Computed values

Formula; Space group; System; Functional; Remark; Energy of formation [eV/atom]
Mg2GaIn3O8; R3m; -; LAK; doubtful: it includes the strain energy of another functional's geometry; -2.28
Sr2PdNi3As4; P-4m2; -; PBEsol; -; -0.72
Ta3VS10; Pm; -; PET-MAD-S 1.6+D3(BJ) (machine-learned potential); -; -0.85
Cd4ZnHgS6; Cm; -; vdW-DF3-opt2; -; -0.64
HfTaVC2; R3m; -; vdW-DF3-opt1; doubtful: it includes the strain energy of another functional's geometry; -0.64
MgCdZnHgS4; I-4; -; PBEsol; -; -0.75
PdNiP; P4/nmm; -; mBEEF; doubtful: it includes the strain energy of another functional's geometry; -0.44
Pb4CdS5; I4; -; PET-OMat-S (machine-learned potential); -; -0.53
ZrW2; P6_3/mmc; -; PBEsol; -; -0.11
Li6Zn5Sn; Immm; -; rVV10; doubtful: it includes the strain energy of another functional's geometry; -0.21
Hf4IrRh3As4; P-43m; -; r2SCAN; -; -1.08
ordered Mo0.75W0.25Rh2; Cm; -; SevenNet-0 (machine-learned potential); -; -0.31
La2Ir2Al3; C2/m; -; PET-OMAD-S (machine-learned potential); -; -0.80
CuAu3Li16; I4/m; -; HSE06; doubtful: it includes the strain energy of another functional's geometry; -0.22
La2Al4SnSi3; Amm2; -; PBEsol; -; -0.37
Nb2Se3; P3m1; -; PET-OMAD-S (machine-learned potential); doubtful: it includes the strain energy of another functional's geometry; -0.88
La3IrPt; C2/m; -; MACE-MPA-0 (machine-learned potential); -; -0.84
TiCuSb; I4/mmm; -; HSE06; doubtful: it includes the strain energy of another functional's geometry; -0.29
Fr3As; P6_3/mmc; -; r2SCAN+D3(BJ)+SOC; doubtful: it includes the strain energy of another functional's geometry; -0.36
In3Ga2PSb4; Imm2; -; PBEsol; -; -0.08
IrAu2Zn6; C2/m; -; r2SCAN; -; -0.24
Ba2GaSe; Cmcm; -; r2SCAN; -; -1.39
Ga4B2As5Sb; P3m1; -; optB88-vdW; doubtful: it includes the strain energy of another functional's geometry; 0.00
beta-ruthenium tetraphosphide; -; -; r2SCAN+rVV10; doubtful: it includes the strain energy of another functional's geometry; -0.54
ScPO4 (scandium phosphate); Cmcm; -; SevenNet-l3i5 (machine-learned potential); -; -2.86
CuHg3Co4S8; R-3m; -; r2SCAN; -; -0.31
Co2AgAl; P3m1; -; r2SCAN; -; 0.10
Au6Mg5Cu3; Amm2; -; PET-MAD-S 1.6 (machine-learned potential); -; -0.31
ordered ZnS0.6Se0.4; C2; -; PBEsol; -; -0.76
Zr2PbO2; I4/mmm; -; r2SCAN; -; -2.29
SnPt3S2Se6; Pm; sheet, 1 layer; MS-B86bl; doubtful: it includes the strain energy of another functional's geometry; -0.36
Sc2Te; C2/m; -; r2SCAN; doubtful: it includes the strain energy of another functional's geometry; -0.88